BSi2As [I-42d] (+0.75% biaxial strain in the (001) plane) was studied in SOGGA, where its volume equals 16 Å³ per atom. Within GGA-PBEsol, La2Ge2Se [R-3m] is found to have a bulk modulus of 71 GPa. In2AsBi [I-42d] was studied in rev-vdW-DF2, where its energy of formation equals 0.0 eV per atom. CaSn3O4 [P-62c] was studied in MACE-MPA-0 (machine-learned potential), where its volume equals 18 Å³ per atom. Within r²SCAN, Sc6Ag4AlIn [I4/mmm] is found to have a lowest optical phonon at the zone centre (negative if imaginary) of 46.00 cm⁻¹. BN [F-43m] (+1% uniaxial strain along [001]) was studied in r²SCAN, where its energy relative to the unstrained cell equals 1.395 meV/atom and its uniaxial stress, positive in tension equals 7.623 GPa. NaCuSe [Cmcm] was studied in GGA-PBEsol, where its static permittivity equals 11. Ag10InSn [C2/m] was studied in HSE, where its density of states within about 0.4 eV of the Fermi level equals 0.228 states/eV per atom. Within HSE06+D3(BJ), WSeTe [C2/m] (-1% biaxial strain in the (100) plane) is found to have a volume of 22 Å³ per atom. Y6InBiC2 [Fm-3m] was studied in r²SCAN, where its density of states within about 0.4 eV of the Fermi level equals 0.428 states/eV per atom and its highest zone-centre vibration of the computed cell equals 467.5 cm⁻¹. Within HSE06+BSE, GaAl6BN8 [F-43m] (at 4.5 GPa) is found to have a refractive index at 589 nm with excitons of 2.220. Within r²SCAN, Sn3Bi2Se6 [P-31m] is found to have an energy of formation of -0.4 eV per atom. ZnAl2SnP4 [I-42m] (on the lattice of ZnAl2SnAs4) was studied in LDA, where its theoretical band gap equals 1.0 eV. RuSi [C2/m] was studied in LDA, where its density of states within about 0.2 eV of the Fermi level equals 0.971 states/eV per atom and its mean Fermi velocity equals 2.996 10⁵ m/s. Tl2SiSe3 [P-1] was studied in HSE, where its theoretical smallest direct gap equals 2.594 eV. MgMn3STe3 [Amm2] was studied in GGA-PBEsol (remark: not the ground state), where its volume equals 28 Å³ per atom. HfFeIrZn [F-43m] was studied in r²SCAN, where its volume equals 15 Å³ per atom. Within GGA-PBEsol, Sc2Se2Te [Immm] (at 4 GPa) is found to have a volume of 24 Å³ per atom. K2CaCdP2 [P-4m2] was studied in SCAN+rVV10, where its energy of formation equals -0.8 eV per atom. NaLaSe2 [R-3m] was studied in PET-MAD-S 1.6 (machine-learned potential), where its mean lattice thermal conductivity at 300 K equals 2.791 W/(m K), its lattice thermal conductivity across the c axis at 300 K equals 3.550 W/(m K), its lattice thermal conductivity along the c axis at 300 K equals 1.272 W/(m K) and its mean lattice thermal conductivity at 300 K with a single isotope of each element equals 2.826 W/(m K). Within HSE, InGa3AlN5 [R3m] (+1.6% biaxial strain in the (0001) plane, other dimensions held) is found to have a theoretical band gap of 1.9 eV. Within LDA, LiSrP [P-6m2] (-2.4% biaxial strain in the (11-20) plane) is found to have a volume of 20 Å³ per atom. Within LDA, Sc3InAl2N6 [P3m1] (remark: doubtful: it includes the strain energy of another functional's geometry) is found to have an energy of formation of -1.6 eV per atom. Within r²SCAN, Cu4SiGeSe6 [Cm] is found to have a volume of 21 Å³ per atom.